First-principles data

crystal	symmetry	system	theory	remark	result
Hg6SeTe5	P2	-	HSE06	-	computed largest energy gap near the Fermi level 1.325 eV; computed highest occupied to lowest unoccupied eigenvalue gap 1.325 eV
SrPdPO5	C2/c	Ir replacing Pd, 1 in every 4 substituted	r²SCAN-L	doubtful: a missing or small moment may come from starting with too little spin, or none	average DOS within approximately ±0.4 eV of the Fermi level 0.139 states/eV per atom; net magnetic moment of the simulation cell (spin only) 0.000 μB; maximum local spin moment 0.000 μB
SrPd2Ga (10-10)	P63/mmc	t_film = 3.8 Å	r2SCAN	-	work function Φ 2.92 eV
Mg2HfZn3	-	film with its surfaces parallel to the (101) planes, parent-cubic {310} orientation, with a thickness of about 12 Å	HSE06	-	computed band-gap energy 0.00 eV